one Nb atom adsorbed on the (0001) face of Ru whose fcc hollows are saturated with H by rev-vdW-DF2 (remark: the same calculation in r2SCAN+rVV10 missed its lab check on barriers; the adatom is metastable, as it's lower once it enters or rearranges the surface; it may sink or react before it hops) => Ed (hopping, easiest direction) 0.809 eV
am-InGaZnO4, O atom (bonded to 2 Ga and 1 Zn; 3.25 Å from the defect) at an O vacancy with one H 2.2 Å away (charge -1; as H on metal; the missing O was bonded to 1 Ga and 2 Zn; the metals nearest to the vacant site are Zn at 1.6 Å, Ga at 1.7 Å, Zn at 1.7 Å, Zn at 2.7 Å and Zn at 3.3 Å) by r2SCAN (remark: such values missed their lab check; a learned potential made the glass; it may ionize in a larger cell; metals trap two of the electrons, and in HSE06 such forms are almost never as stable as charge +1) => ¹⁷O C_Q 4.76 MHz, asymmetry parameter of the nuclear quadrupole interaction 0.19
Cu (copper) (Fm-3m), under (001)[110] shear, all other stress components relaxed by r2SCAN (remark: past the first instability in r2SCAN) => stiffness of the softest long-wavelength acoustic mode at a shear strain of 14% -1.5 GPa
hexagonal lanthanum sesquioxide, Ge–Ge complex (Ge_La–Ge_La), ground-state configuration in each charge state by HSE06 (remark: the pair may not be bound; not checked against measurements) => lowest diagonal component of the elastic dipole tensor in its principal axes, for charge state +2 and a Fermi level at the valence band edge (positive if it swells the crystal) -23.5 eV, intermediate principal value of the elastic dipole tensor (positive = expansive) for charge state +2, Fermi level at the VBM -2.3 eV, largest eigenvalue of the defect force-dipole tensor at charge +2, with the Fermi level at the valence band edge (positive when the defect expands the lattice) 6.6 eV
amorphous ternary oxide containing indium and zinc in a mole ratio of 2 to 1, O atom (neighbours In at 2.06 Å (which has 5 O), In at 2.09 Å (5 O), In at 2.13 Å (5 O)), pristine, quenched model 8 by HSE06 ΔSCF on r2SCAN geometries (remark: not checked against measurements; a learned potential made the glass) => O 1s core-level binding energy shift relative to the O average in the defect-free film -0.14 eV
polar orthorhombic Hf0.5Zr0.5O2 (space group Pca2_1) with 3.12% of the cations replaced by Sc and 3.12% by P, zero stress, single Hf15Zr15ScPO64 SQS, homogeneous polarization switching via the tetragonal phase by PBEsol (remark: not checked against measurements; the tetragonal structure is distorted) => barrier height for polarization switching 47.0 meV per formula unit, ΔE between final and initial polarization states, E_final − E_initial, with dopants kept on their original sites -1.2 meV per formula unit, switched charge density along c divided by two (Ps) 48.6 μC/cm²
SiO2/relaxed Si0.5Ge0.5(001), O atom (bonded to 2 Si at 1.61 to 1.63 Å with an angle of 136°; 3.3 Å from the defect's centre; 1.4 Å into the amorphous SiO2 from the interface) at a Ge dangling bond (backed by two Si and one Ge) (charge 0; spin moment 1 μB; 0.9 Å into the Si0.5Ge0.5 from the interface) in a stack by HSE06 ΔSCF (remark: atoms' shifts narrowly missed their lab check; one small model of the interface; the alloy is an ordered stand-in; the mean of any spin-split line) => O 1s core-electron binding energy shift (ΔCEBE), zeroed at the interior average of the amorphous SiO2 film without the defect -0.67 eV
ordered Hf0.5Zr0.5O2 (Pc), N–Sr complex (N_O–Sr_Hf), chemically ordered alloy, most stable configuration at every charge state by DD-r2SCAN (remark: not checked against measurements) => trap level Et − Ev (0/+1) 2.36 eV, pressure coefficient of the energy separation from the VBM up to the (+1/0) level 12 meV/GPa, linear pressure coefficient of E_CBM − ε(+1/0) 2 meV/GPa
fifth transition state in the aqueous cleavage of the Si-N bond of Si(NH2)2(OH)-N(SiH3)2 (a cluster model of silicon nitride) by H3PO4 with H3O⁺, 3 further explicit waters, etchant at 1 mol/L, its parts already together, associative path; at this point: Si-N breaks by ωB97M-V/SMD//B3LYP-D4 => bond order (Wiberg) of the Si–N linkage to the departing fragment 0.10, IAO atomic charge at the Si centre 1.82 e, IAO charge on the leaving N -1.16 e
SiH3SiHSiH3 adsorbed on the PF3-precovered Si-terminated CoSi2(111) surface (1.8 PF3/nm²), simulation cell of 1.12 nm² in the surface plane by rev-vdW-DF2 (remark: this method missed its lab check on clean surfaces; an adsorbed state may be short-lived) => ΔE_form (ref. SiH4(g) and H2(g)) -1.10 eV
the aqueous equilibrium [Co(H2PO4)(H2O)5]²⁺ + H2PO4⁻ ⇌ [Co(H2PO4)2(H2O)4]⁺ + H2O, ligand, in any protonation state: phosphate by ωB97M-V/SMD//B3LYP-D4 with no outer waters (remark: this method missed its lab check; the method's mean absolute error on like measurements is 9.3 log units) => log10 of the stability constant at 25 °C 11.4, standard Gibbs free energy of reaction at 25 °C -65.2 kJ mol⁻¹
periclase (magnesium monoxide), Pb at the Mg position (Pb_Mg), overall spin moment 1 μB when the defect charge is +1, 0 μB when it is 0 by HISS (remark: such values missed their lab check) => PL FWHM (0 K, electron capture, initial charge +1) 0.81 eV, emission FWHM at 0 K for hole capture in charge state 0 0.73 eV
bulk crystalline MgF2 (P42/mnm), etch reaction MgF2(s) + en(g) → MgF2(en)(g) (en = ethylenediamine) by rev-vdW-DF2//r2SCAN+rVV10 (remark: only r2SCAN+rVV10 has a lab check's verdict) => total reaction energy per atom removed 1.87 eV
Al (aluminium) (Fm-3m), random distribution of Cu on the Al sublattice, 12.0 defects per 100 lattice sites, static lattice, directionally averaged by PBEsol + Kubo-Greenwood => residual resistivity ρ0 6.6 μΩ·cm, specific residual resistivity of the defects ρ0/c 0.55 μΩ cm per % of sites
In-Ga-Zn oxide (amorphous, 1:1:2 metal atomic ratio), O atom (neighbours Zn at 1.83 Å (which has 3 O), Ga at 1.86 Å (4 O), Ga at 1.91 Å (4 O); 3.4 Å from the defect) at an O vacancy (charge +2; the missing O was bonded to 2 In and 2 Zn; nearest metals Zn at 1.8 Å, In at 2.3 Å, In at 2.3 Å, Zn at 2.8 Å and Ga at 3.3 Å) by r2SCAN with half a core hole (remark: such values missed their lab check; a learned potential made the glass) => O K-edge XAS onset shift vs. the same atom in the defect-free structure -0.05 eV, shift in the center of gravity of the O K-edge absorption relative to the same atom without the defect 0.64 eV
amorphous ternary oxide containing indium and zinc in a mole ratio of 1 to 2, metal with a share of the trapped electrons at an O vacancy holding one H (charge -1; with two electrons trapped on metals) by LAK ΔSCF on r2SCAN geometries (remark: not checked against measurements; a learned potential made the glass; most sites may ionize in a larger cell; some sites include a lasting rearrangement of the glass; most sites are probably less stable than at charge +1) => 1σ of the In 3d CLS (N = 21 sites with In as that atom) 0.25 eV, 1σ of the Zn 2p CLS (N = 19 sites with Zn as that atom) 0.32 eV
ZrB2 (zirconium boride) (P6/mmm), Si at an interstitial site (Si_i) by PBEsol on r2SCAN geometries (remark: not checked against measurements; may not be converged with the cell's size; it pushes an atom of B off its site) => E_sol(Si) vs. bulk Si 7.29 eV
zinc blende ZnTe, Ag at an interstitial site (Ag_i) by r2SCAN+rVV10 with HSE06 band edges (remark: a lower state may be missing) => most positive stable charge 1 e
monoclinic HfO2 (P21/c), vacancy of O next to a vacancy of O, on the O site with 4 Hf neighbours at a mean 2.20 Å and the O site with 3 Hf neighbours at a mean 2.08 Å, net spin 1 μB at charge +1 and 0 μB at charge 0 by HISS (remark: the host also self-traps holes; such values missed their lab check) => emission FWHM at 0 K for hole capture in charge state 0 0.45 eV
LiF(100) facet, ligand transfer F* + SiF2Cl2 → Cl* + SiF3Cl, which hands Cl to a top Li atom (originally bonded to 5 F), lateral cell area of 1.18 nm² by rev-vdW-DF2//r2SCAN+rVV10 (remark: not checked against measurements) => E_ads of the reactant prior to reaction (more negative = stronger binding) -0.28 eV, overall reaction energy, separated reactants to separated products -0.14 eV, reaction energy to the adsorbed products, referenced to the separated reactants, excluding desorption -0.33 eV, product desorption energy 0.19 eV
rutile titanium(IV) oxide (P4_2/mnm), Cr at the Ti position (Cr_Ti), overall spin moment 0 μB when the defect charge is +2, 1 μB when it is +1 by HSE06 (remark: a lower electronic state was found; depends on the cell's size; such values missed their lab check) => PL FWHM (0 K, electron capture, initial charge +2) 0.51 eV
O adatom on clean wz-ZnO(10-10), single-adatom limit by transition-state theory on r2SCAN+rVV10 (remark: this method missed its lab check on barriers; the search for paths was incomplete; assumes that the spin changes freely along the path; the prefactor is assumed, and may be tenfold off) => site-to-site jump frequency per path along the easiest direction at 25 °C 160 s⁻¹, site-to-site jump frequency per path along the easiest direction at 100 °C 31000 s⁻¹, site-to-site jump frequency per path along the easiest direction at 250 °C 1.3e+07 s⁻¹, site-to-site jump frequency per path along the easiest direction at 400 °C 3.8e+08 s⁻¹
V monomer on Ir(100) by transition-state theory on PBEsol with r2SCAN+rVV10's prefactor (remark: the same calculation in r2SCAN+rVV10 missed its lab check on barriers; the prefactor is assumed, and may be tenfold off) => rate per path of the adatom exchange mechanism with a surface-layer atom at 25 °C 7.2e-11 s⁻¹, rate per path of the adatom exchange mechanism with a surface-layer atom at 100 °C 2.9e-06 s⁻¹, rate per path of the adatom exchange mechanism with a surface-layer atom at 250 °C 0.50 s⁻¹, rate per path of the adatom exchange mechanism with a surface-layer atom at 400 °C 410 s⁻¹
wurtzite beryllium monoxide (P6_3mc), vacancy–H complex (Vac_Be–H_i), Cs geometry, charge q = -1 by RPBE at r2SCAN's lattice => H–O bond length at the defect 1.004 angstrom, d(H···O) from the defect H to the closest acceptor it faces 2.069 angstrom